We ran r2SCAN on silver indium sulfide (R-3m, #166) and found that its elastic shear modulus is 20 GPa and its Young's modulus (Y) is 55 GPa.
When Sc3TiMnP5 (R-3m, #166) is calculated with r2SCAN+rVV10, the crystallographic density Dx is 3.81 g/cc, the formation energy ΔEcp relative to the most competing phases is 30 meV per atom, the E_coh is 5.26 eV atom⁻¹ and the electronic density of states at the Fermi level N(EF) is 0.24 per eV per atom.
We ran r2SCAN+U on Fe3TiO5F3 (Pm, #6) and found that its maximum local magnetic moment is 3.95 μB, its magnetisation μ0M is 0.45 T and its energy by which FM order is favored over the best competing order is -163 meV per magnetic atom.
When NiInO3 (P21/c, #14) is calculated with HSE06, the maximum local magnetic moment is 1.65 μB, the magnetisation μ0M is 0.23 T and the energy by which FM order is favored over the best competing order is 3 meV per magnetic atom.
When Ta2MoO7 (P21/c) is calculated with r2SCAN+U+rVV10 (remark: the magnetic order is undecided), the magnetic moment per atom is 0.20 Bohr magnetons per atom.
We ran r2SCAN on Sc2ZrO5 (P21/c, #14) and found that its heat of formation is -3.79 eV atom⁻¹.
When TaV4Mn (F-43m, #216) is calculated with r2SCAN, the bulk modulus K is 162 GPa.
When Nb3CrMn2AlSi2 (Amm2, #38) (double counting: fixed, bands: r2scan, kelvin: 600) is calculated with r2SCAN+DMFT at 600 K with a fixed double counting, the magnetic-ion contribution to the states at the poorer edge of the DMFT gap (0 if there is no gap or a wide band sets it) is 0.00 %.